Task: estimate the DSH result for CoAsS [P2_13, no. 198].
Answer: theoretical band gap 1.97 eV
Experiment gives CoAsS (cobaltite, Pca21) a band gap of 0.5 eV.